DFT results

We ran r²SCAN+SOC on Ag2ZnAlTe4 [C2, #5] and found that its calculated E_gap is 0.00 eV.
We ran DFT (PBEsol) on Ir4Zn3Sn [I4/mmm, #139] and found that its ΔHf is -0.17 eV per atom.
When Zr2Ti5C3N4 [R3m, #160] (+1.2% biaxial strain parallel to (0001)) is calculated with GFN1-xTB (tight binding) (remark: doubtful: the run may have ended in a false, metastable or unconverged electronic or spin state), the elastic strain energy is -80.77 meV atom⁻¹.
When Ta2Ni2GeSi [Pmc2_1, #26] is calculated with MACE-MPA-0 (machine-learned potential), the ΔHf is -0.57 eV per atom.
When As4Te3 [R-3m, #166] (-0.8% biaxial strain parallel to (0001)) is calculated with DFT (PBEsol) (remark: doubtful), the electronic density of states near the Fermi level (within about 0.2 eV) is 0.121 states/eV per atom.
When Zr5IrIn4 [P4/mmm, #123] is calculated with PET-OMat-S (machine-learned potential), the second-order elastic constant C44 is 70.20 GPa, the Poisson's ratio from the Hill-averaged bulk and shear moduli is 0.326, the polycrystalline longitudinal elastic wave velocity vl is 4.224 km/s, the polycrystalline transverse sound velocity is 2.146 km/s and the Debye characteristic temperature from elastic data is 258.3 K.
We ran HSE06+D3(BJ) on CS2 [Cmce, #64] (at 1.5 GPa) and found that its calculated E_gap is 3.45 eV.
We ran PET-OMAD-S (machine-learned potential) on MoW5Ir4Ni2 [Cm, #8] (+1.2% biaxial strain parallel to (001)) and found that its average volume per atom is 14.5 Å³/atom.